Crystal & Symmetry & Method & Remark & Computed band gap, with any spin-orbit shift, less the depth of the self-trapped hole's level [eV] \\
\hline
BaTiAs2O8 & No. 12 & derived from HSE06, and from the study of self-trapping (r²SCAN, with the carrier's self-interaction removed), with any spin-orbit correction & - & 2.14 \\
olivine Mg2GeO4 & - & derived from HSE06, and from the study of self-trapping (r²SCAN, with the carrier's self-interaction removed), with any spin-orbit correction & - & 3.44 \\
CuBa2O2Br & No. 166 & derived from HSE06, and from the study of self-trapping (r²SCAN+rVV10, with the carrier's self-interaction removed), with any spin-orbit correction & - & 2.77 \\
C6H6ON2S2 & No. 4 & derived from HSE06, and from the study of self-trapping (r²SCAN+rVV10, with the carrier's self-interaction removed), with any spin-orbit correction & - & 2.09 \\
Bi24V2O41 & P222 & derived from HSE06, and from the study of self-trapping (r²SCAN, with the carrier's self-interaction removed), with any spin-orbit correction & - & 1.17 \\
Ba2SiTe4 & P21/m & derived from HSE06, and from the study of self-trapping (r²SCAN, with the carrier's self-interaction removed), with any spin-orbit correction & - & 0.72 \\
Zn3Cs2S4 & No. 72 & derived from HSE06, and from the study of self-trapping (r²SCAN, with the carrier's self-interaction removed), with any spin-orbit correction & - & 3.01 \\
Tl2CO3 & No. 12 & derived from HSE06, and from the study of self-trapping (r²SCAN+rVV10, with the carrier's self-interaction removed), with any spin-orbit correction & - & 1.97 \\
Ga2Sr3O6 & No. 139 & derived from HSE06, and from the study of self-trapping (r²SCAN, with the carrier's self-interaction removed), with any spin-orbit correction & - & 1.98 \\
β-TaON & No. 14 & derived from HSE06, and from the study of self-trapping (r²SCAN+rVV10, with the carrier's self-interaction removed), with any spin-orbit correction & - & 2.42 \\
Ta4InBi3O16 & No. 1 & derived from HSE06, and from the study of self-trapping (r²SCAN, with the carrier's self-interaction removed), with any spin-orbit correction & - & 2.51 \\
tetragonal VPrO4 & No. 141 & derived from HSE06, and from the study of self-trapping (r²SCAN+rVV10, with the carrier's self-interaction removed), with any spin-orbit correction & 4f levels left out & 3.65 \\